DFT results

rhombohedral UHIBr (R3m) was studied in r²SCAN+rVV10, where its average Bader volume per U atom equals 20.9 Å³, its average Bader volume per H atom equals 7.7 Å³, its average Bader volume per I atom equals 41.1 Å³ and its average Bader volume per Br atom equals 34.7 Å³.

hexagonal LaSiO3F (P-62c) was studied in r²SCAN shifted to the HSE06 gap, where its refractive index n (λ → ∞) equals 1.69, its ε_∞ equals 2.87, its real part of the complex refractive index at 589 nm equals 1.71, its zero-frequency electronic birefringence Δn(0) equals 0.002, its double refraction for 589 nm light equals 0.002 and its Abbe number equals 75.

Within DFT-r2SCAN, CsTbP4O12 (P21) is found to have a bulk modulus divided by modulus of rigidity of 1.86, a v_l of 5.19 km s⁻¹, a transverse sound velocity of 2.90 km s⁻¹, a mean sound velocity v_m of 3.23 km s⁻¹, a characteristic Debye temperature Θ of 388 K and a minimum lattice thermal conductivity κ_min of 1.0 W/m·K.

Ag2MnSnSe4 (Pmn21) was studied in r²SCAN+rVV10, where its bulk modulus divided by modulus of rigidity equals 4.34, its v_l equals 3.43 km s⁻¹, its transverse sound velocity equals 1.44 km s⁻¹, its mean sound velocity v_m equals 1.63 km s⁻¹, its characteristic Debye temperature Θ equals 163 K and its minimum lattice thermal conductivity κ_min equals 0.40 W/m·K.

tetragonal lanthanum bismuth sulfide (LaBiS) (P4/nmm) was studied in r²SCAN+rVV10, where its absorption cross section per unit volume of a small sphere in water from 400 to 700 nm equals 25 μm²/μm³ and its absorption cross section per unit volume of a small sphere in water from 700 to 1350 nm equals 5.7 μm²/μm³.

Within r²SCAN+U, triclinic SrCaCu(PO4)2 (P-1) is found to have an EFG V_zz (Sr) of 3.66 ×10²¹ V/m², an EFG asymmetry parameter η at the Sr site of 0.96, an absolute value of the nuclear quadrupole coupling constant of strontium of 27.0 MHz, a highest nuclear quadrupole resonance frequency of strontium of 4.15 MHz, an EFG V_zz (Ca) of -1.94 ×10²¹ V/m² and an EFG asymmetry parameter η at the Ca site of 0.39.

Ni4Rh7Ir (P-1) was studied in DFT-r2SCAN, where its Fermi-level DOS including spin-orbit effects equals 1.23 per eV per atom and its cohesive energy with SOC equals 5.09 eV/atom.

Within DFT-r2SCAN, cubic chromium iron ruthenium germanide (CrFeRuGe) (F-43m) is found to have a density of electronic states at ε_F of 0.083 per eV per atom.

Ba3Ti2VO8 (P-3m1) was studied in r²SCAN+U, where its shear modulus equals 48.5 GPa, its Young's modulus of elasticity equals 124 GPa, its Poisson ratio equals 0.27, its volumetric mass density equals 5.24 g/cc, its bulk modulus B equals 89.2 GPa and its universal elastic anisotropy (A_U) equals 0.33.

Within DFT-r2SCAN, monoclinic Sc2Mg3Pt4 intermetallic (C2/m) is found to have a formation energy of -0.99 eV/atom.

Within r²SCAN+rVV10, triclinic bismuth niobium fluoride (BiNbF10) (P-1) is found to have a C24 of 0.7 GPa, a C25 of -0.7 GPa, a C26 of -1.1 GPa, a C34 of 2.3 GPa, a C35 of -0.8 GPa and a C36 of 0.3 GPa.

Within DFT-r2SCAN, cubic lanthanum platinum silicide (LaPtSi) (P213) is found to have a volume per atom of 22.4 Å^3/atom.

ZrTi2Al3 (Cmmm) was studied in DFT-r2SCAN, where its density of electronic states at ε_F equals 0.48 per eV per atom.

Within r²SCAN+rVV10, monoclinic rubidium strontium uranium selenide (Rb2SrUSe4) (P2/m) is found to have a saturation magnetisation μ_0M_s of 0.089 T.

Within r²SCAN+rVV10, monoclinic radium hafnium selenide (RaHfSe3) (C2/m) is found to have a Hf 5d electron count per atom (filled states) of 2.7, a Se 4p electron count per atom (filled states) of 4.8 and a barycentre of the filled part of the Se 4p band referenced to the valence band edge E_v of -2.28 eV.

monoclinic La3Ti3O8Se2 (P21/m) was studied in r²SCAN+U, where its La 5d electron count per atom (filled states) equals 1.2, its barycentre of the filled part of the La 5d band referenced to the valence band edge E_v equals -4.10 eV, its La 4f electron count per atom (filled states) equals 0.2, its barycentre of the filled part of the La 4f band referenced to the valence band edge E_v equals -3.29 eV, its Ti 3d electron count per atom (filled states) equals 2.0 and its barycentre of the filled part of the Ti 3d band referenced to the valence band edge E_v equals -4.96 eV.